Simulation summary

Crystal & Space group & System & Functional & Result \\
\hline
SnS2 & - & Sb substituting for S in a sheet, 1 in 24 & r2SCAN & lattice parameter along the a axis 3.681 Å; separation of the outermost nuclei along the surface normal 3.462 Å; average nearest-neighbor distance at the 3-coordinate dopant site 2.921 Å; areal strain based on area per atom 0.662 % \\
HfV$_8$Mo$_3$ & P3m1 & point defect Mn$_{\mathrm{V}}$ (site 4 of 4), 1 in 24 & r2SCAN & lattice parameter along the a axis 4.995 Å; unit-cell edge length c 8.071 Å; average nearest-neighbor distance at the 12-coordinate dopant site 2.684 Å; ΔV$_{atom}$/V$_{atom}$ -0.534 % \\
TaNb2W8 & C2/m & - & r2SCAN & lattice parameter along the a axis 16.33 Å; unit-cell edge length b 3.193 Å; unit-cell edge length c 7.157 Å; ρ$_{calc}$ 16.94 g/cc; mean NN distance 2.751 Å; β angle of the conventional unit cell 105.2 ° \\
LiScIrSb & F$\bar{4}$3m & - & HSE06 & lattice parameter along the a axis 6.392 Å \\
Sc$_5$BiTe$_4$ & Immm & - & r2SCAN & lattice parameter along the a axis 4.176 Å; unit-cell edge length b 5.916 Å; unit-cell edge length c 20.90 Å; ρ$_{calc}$ 6.073 g/cc; mean NN distance 2.949 Å; shortest interatomic contact 2.941 Å \\
HgZn$_7$SeTe$_7$ & Pm & point defect I$_{\mathrm{Te}}$ (site 3 of 7), 1 in 14 & r2SCAN & lattice parameter along the a axis 7.515 Å; unit-cell edge length b 4.349 Å; unit-cell edge length c 14.25 Å; average nearest-neighbor distance at the 4-coordinate dopant site 2.937 Å; ΔV$_{atom}$/V$_{atom}$ 1.619 % \\
Cd2Si2P3As & C2 & - & HSE06 & lattice parameter along the a axis 12.00 Å; unit-cell edge length b 5.727 Å; unit-cell edge length c 5.767 Å; ρ$_{calc}$ 4.264 g/cc; mean NN distance 2.342 Å; β angle of the conventional unit cell 118.1 ° \\
Hf$_3$S$_5$Te & R3 & - & HSE06+D3 & lattice parameter along the a axis 6.352 Å; unit-cell edge length c 19.00 Å; ρ$_{calc}$ 6.176 g/cc; mean NN distance 2.567 Å; average bond length from Hf to its 6 closest atoms 2.589 Å \\
Ti$_2$Ni$_9$Sb & P4/mmm & point defect Pb$_{\mathrm{Sb}}$, 1 in 4 & r2SCAN & lattice parameter along the a axis 3.623 Å; unit-cell edge length c 10.83 Å; average nearest-neighbor distance at the 12-coordinate dopant site 2.641 Å; ΔV$_{atom}$/V$_{atom}$ 0.503 % \\
Mg15Mn & P-6m2 & - & PBEsol & lattice parameter along the a axis 6.299 Å; unit-cell edge length c 10.09 Å \\
HfGeO$_4$ & P$\bar{4}$2$_1$m & point defect Ga$_{\mathrm{Ge}}$, 1 in 4 & r2SCAN & lattice parameter along the a axis 4.647 Å; unit-cell edge length c 6.146 Å; average nearest-neighbor distance at the 6-coordinate dopant site 1.992 Å; ΔV$_{atom}$/V$_{atom}$ 1.415 % \\
Mn$_4$RhCo$_3$ & I4/mmm & - & r2SCAN & lattice parameter along the a axis 4.084 Å; unit-cell edge length c 11.62 Å \\
In$_7$GaTe$_3$Se$_5$ & P3m1 & point defect S$_{\mathrm{Se}}$ (site 2 of 5), 1 in 15 & r2SCAN+D3(BJ) & lattice parameter along the a axis 4.097 Å; unit-cell edge length c 34.32 Å; average nearest-neighbor distance at the 3-coordinate dopant site 2.560 Å; ΔV$_{atom}$/V$_{atom}$ -0.447 % \\
Ca4AsS2Cl & I4/mmm & Te substituting for As, 1 in 4 & r2SCAN & lattice parameter along the a axis 5.796 Å; unit-cell edge length c 11.68 Å; average nearest-neighbor distance at the 6-coordinate dopant site 3.002 Å; ΔV$_{atom}$/V$_{atom}$ 0.687 % \\
Ga$_2$S$_2$Te & I4$_1$md & point defect Ti$_{\mathrm{Ga}}$, 1 in 12 & HSE06 & lattice parameter along the a axis 7.193 Å; unit-cell edge length c 10.33 Å; average nearest-neighbor distance at the 4-coordinate dopant site 2.454 Å; ΔV$_{atom}$/V$_{atom}$ 1.369 % \\
Mg3Y3PdAuCu & P3 & - & r2SCAN & lattice parameter along the a axis 7.603 Å; unit-cell edge length c 3.932 Å \\
B2 CoAl & Pm-3m & Ni substituting for Co, 1 in 16 & r2SCAN & lattice parameter along the a axis 2.826 Å; average nearest-neighbor distance at the 8-coordinate dopant site 2.460 Å; ΔV$_{atom}$/V$_{atom}$ 0.320 % \\
epsilon-FeSi & - & point defect Na$_{\mathrm{Fe}}$, 1 in 16 & r2SCAN & lattice parameter along the a axis 4.471 Å; average nearest-neighbor distance at the 13-coordinate dopant site 2.628 Å \\
BaPdCu$_5$P$_2$ & P4/mmm & point defect As$_{\mathrm{P}}$, 1 in 8 & r2SCAN & lattice parameter along the a axis 4.171 Å; unit-cell edge length c 8.621 Å; average nearest-neighbor distance at the 5-coordinate dopant site 2.432 Å; ΔV$_{atom}$/V$_{atom}$ 0.619 % \\
Y$_5$BSe$_4$ & I4/m & - & r2SCAN & lattice parameter along the a axis 9.039 Å; unit-cell edge length c 5.694 Å \\
Ba$_2$AgCu & R3m & - & r2SCAN & lattice parameter along the a axis 4.665 Å; unit-cell edge length c 24.85 Å \\
Pt4Ni3Cu9 & Amm2 & - & r2SCAN & lattice parameter along the a axis 3.673 Å; unit-cell edge length b 7.358 Å; unit-cell edge length c 14.65 Å \\
γ-Mg$_2$GeO$_4$ & - & point defect Pt$_{\mathrm{Ge}}$, 1 in 8 & r2SCAN & lattice parameter along the a axis 8.292 Å; average nearest-neighbor distance at the 4-coordinate dopant site 1.981 Å; ΔV$_{atom}$/V$_{atom}$ 1.593 % \\
Sc$_2$NiAl$_4$Si$_2$ & - & slab model of the (001) surface, about 9 Å thick (on the ordered crystal's own axes) & PBEsol & lattice parameter along the a axis 3.971 Å; mean NN distance 2.560 Å; separation of the outermost nuclei along the surface normal 6.676 Å \\